titanium tin niobium sulfide (TiSn$_{2}$NbS$_{8}$) (P3m1, #156), In dopant on a Sn site (In$_{\mathrm{Sn}}$) (site 2 of 2), 1 in 6 | DFT-LDA | density of states N(E) averaged over approximately E$_{F}$ ± 0.4 eV 0.352 states/eV per atom